Compound & System & Functional & Remark & Dissociation energy ΔE$_{diss}$ (intact molecule → two hydroxyls) [eV] \\
\hline
one added water molecule (whole or as two hydroxyls) in amorphous InGaZnO4 (cooled at 3 K/ps) & at a site beside a void where it rests at charge 0 as two hydroxyls, with O bonded to Ga at 1.92 Å, Zn at 1.96 Å, and O bonded to Ga at 1.92 Å, Zn at 2.06 Å, In at 2.28 Å & HSE06 hybrid DFT & a learned potential made the glass; not checked against measurements, and a related check on crystals missed; one site in one model & -0.86 \\